Simulation summary

Compound  Space group  Theory  Result
tetragonal ordered Mg0.25Zn0.75Se  I-42m  an optimally tuned hybrid with spin-orbit coupling  calculated band-gap energy 3.3 eV
orthorhombic InMgCuTe3(301) surface  C2221  r2SCAN meta-GGA  γ_surf 0.4 J/m2